Calculations on AlBr on Al-terminated Al3Ta(110) with RPBE//rev-vdW-DF2 (remark: the same calculation in rev-vdW-DF2 missed its lab check on binding energies; the surface itself rearranges; some starts fell apart, so it may be short-lived) yield a Gibbs adsorption energy within the harmonic approximation at 200 °C and 10 Pa of 0.08 eV, a Gibbs adsorption energy within the harmonic approximation at 300 °C and 10 Pa of 0.32 eV and a Gibbs adsorption energy within the harmonic approximation at 400 °C and 10 Pa of 0.56 eV.
With r2SCAN+rVV10, we obtain for an unsupported 2-cation-layer Hf0.5Zr0.5O2 (101) slab cleaved from the tetragonal P42/nmc phase (alternating Hf/Zr planes, 2 F substituting for each of 4 O per 45 Å² per side, indexed to a 3.6 × 3.6 × 5.2 Å cell) (remark: not checked against measurements; the film left that phase as it relaxed, and what it became depends on the search; the phase may yet survive in DFT; the k-mesh can miss a band edge) an ionization energy averaged over both surfaces of 10.19 eV, an electron affinity χ (two-surface average) of 4.71 eV and a calculated bandgap (counting any surface states) of 5.48 eV.